PtTe (R-3m, rhombohedral), r2SCAN lattice parameters and atomic positions
functional: LAK
remark: without dispersion, so weakly bound layers or chains may lie too far apart
v_F (Fermi-surface average): 8.65 ×10⁵ m/s

AlAuLu (P-62m, hexagonal), r2SCAN lattice parameters and atomic positions
functional: DFT-PBEsol
v_F (Fermi-surface average): 4.89 ×10⁵ m/s

L12 Pd3Lu, r2SCAN lattice parameters and atomic positions
functional: r²SCAN + spin-orbit coupling
v_F (Fermi-surface average): 6.46 ×10⁵ m/s

Sn2AuLi2 (I41/amd, tetragonal), r2SCAN lattice parameters and atomic positions
functional: DFT (r2SCAN)
v_F (Fermi-surface average): 8.55 ×10⁵ m/s

V3Ga2N (P4132), r2SCAN structure
functional: r²SCAN + spin-orbit coupling
remark: a lower, magnetic state may exist
v_F (Fermi-surface average): 1.58 ×10⁵ m/s

SnPdSc (P-62c, hexagonal), r2SCAN lattice parameters and atomic positions
functional: hybrid DFT (HSE06)
v_F (Fermi-surface average): 3.93 ×10⁵ m/s

zeta-Zn13Co, r2SCAN-optimized geometry, lattice parameters a > b > c
functional: DFT-PBEsol
v_F (Fermi-surface average): 8.88 ×10⁵ m/s

ZrCo2Si2 (I4/mmm), r2SCAN structure
functional: LAK
v_F (Fermi-surface average): 5.23 ×10⁵ m/s

RhLi4H4 (I4/m, tetragonal), r2SCAN lattice parameters and atomic positions
functional: hybrid DFT (HSE06)
v_F (Fermi-surface average): 7.53 ×10⁵ m/s

Nb3Si2 (P4/mbm, tetragonal), r2SCAN lattice parameters and atomic positions
functional: DFT-PBEsol
v_F (Fermi-surface average): 4.02 ×10⁵ m/s

Nb3Bi2S6 (P63/mcm, hexagonal), r2SCAN lattice parameters and atomic positions
functional: DFT (r2SCAN)
v_F (Fermi-surface average): 4.14 ×10⁵ m/s

PdBaSb2 (Cmcm, orthorhombic), r²SCAN geometry, a < c < b setting
functional: r²SCAN + spin-orbit coupling
remark: without dispersion, so weakly bound layers or chains may lie too far apart
v_F (Fermi-surface average): 6.62 ×10⁵ m/s

beta-YAl3 (R-3m), r2SCAN structure
functional: DFT-PBEsol
v_F (Fermi-surface average): 6.32 ×10⁵ m/s

In2PdSr (Cmcm, orthorhombic), r²SCAN geometry, a < c < b setting
functional: LAK
v_F (Fermi-surface average): 7.40 ×10⁵ m/s

CsCl-type TlLa, r2SCAN lattice parameters and atomic positions
functional: LAK
v_F (Fermi-surface average): 6.67 ×10⁵ m/s

Ba (Cmcm, orthorhombic), r²SCAN geometry, a < c < b setting
functional: r²SCAN + spin-orbit coupling
remark: the structure isn't fully relaxed; the lattice has imaginary phonons at 295 K in one or more functionals
v_F (Fermi-surface average): 2.91 ×10⁵ m/s

Ga3PdSr (Cmcm, orthorhombic), structure optimized with r2SCAN, axes chosen so that b > a > c
functional: hybrid DFT (HSE06)
v_F (Fermi-surface average): 8.09 ×10⁵ m/s

RuTaSi (Ima2, orthorhombic), structure optimized with r2SCAN, axes chosen so that b > a > c
functional: LAK
v_F (Fermi-surface average): 2.19 ×10⁵ m/s

Li2AuSn (F-43m), r2SCAN structure
functional: DFT-PBEsol
v_F (Fermi-surface average): 10.9 ×10⁵ m/s

Pd2Mo3N (P4132, cubic), r2SCAN lattice parameters and atomic positions
functional: r²SCAN + spin-orbit coupling
v_F (Fermi-surface average): 2.31 ×10⁵ m/s

GaPtLu (Pnma, orthorhombic), geometry optimized at the r²SCAN level, axis convention b < a < c
functional: hybrid DFT (HSE06)
v_F (Fermi-surface average): 6.89 ×10⁵ m/s

RhLaGe2 (Cmcm, orthorhombic), structure optimized with r2SCAN, axes chosen so that b > a > c
functional: DFT (r2SCAN)
v_F (Fermi-surface average): 6.44 ×10⁵ m/s

Cu3Pt9B5 (P-62m, hexagonal), r2SCAN lattice parameters and atomic positions
functional: DFT (r2SCAN)
v_F (Fermi-surface average): 4.96 ×10⁵ m/s

Cd2Ba3As4 (C2/m, monoclinic), r2SCAN-relaxed structure, b < c < a
functional: DFT (r2SCAN)
remark: without dispersion, so weakly bound layers or chains may lie too far apart; its Fermi surface is small, so slight doping could change this greatly; it has a gap, or nearly one, in some functional, so may be no metal
v_F (Fermi-surface average): 2.92 ×10⁵ m/s